Formula; Space group; System; Theory; Remark; n_defect for a 10% reduction in κ_L at 300 K [cm^-3]; n_defect for a 50% reduction in κ_L at 300 K [cm^-3]
4H-SiC; P63mc; Nb on Si's site, 4H polytype, quasi-cubic (k) Si site, charge +1, no free-carrier scattering, averaged over directions; PBEsol (partly with r2SCAN force constants) + T-matrix and Boltzmann transport; "the same calculation in r2SCAN missed its lab check on dopants that give free carriers; the defect's scattering is probably a little low; from a small supercell, whose images affect the defect strongly"; 1.4e+18; 4.2e+19